We ran DFT (r2SCAN) on an O atom (bonded to 2 In and 1 Ga at 1.81 to 2.32 Å) in am-InGaZnO4 (defect-free, quenched sample 5) (remark: such values missed their lab check; a learned potential made the glass) and found that its quadrupole coupling C_Q of ¹⁷O is -4.78 MHz and its field-gradient asymmetry η is 0.84.